Formula, Functional, Remark, Reaction threshold energy from thermochemistry at 0 K [eV]
the gas-phase ion-pair formation e⁻ + SiMe3Br → SiMe2Br⁺ + CH3⁻ + e⁻, PBE0-D3(BJ)//ωB97X-D3(BJ), not checked against measurements, 10.58
the gas-phase dissociative electron attachment e⁻ + SiEtF → SiEt + F⁻, CCSD(T)//ωB97X-D3(BJ), not checked against measurements, 2.96
gas-phase dissociative ionization e⁻ + WOCl4(OMe2) → WCl4(OMe2)⁺ + O + 2 e⁻, PBE0-D3(BJ)//ωB97X-D3(BJ), not checked against measurements, 13.20
gas-phase dissociative ionization e⁻ + MoMeCl3 → MoCl3 + CH3⁺ + 2 e⁻, PBE0-D3(BJ)//ωB97X-D3(BJ), not checked against measurements, 12.25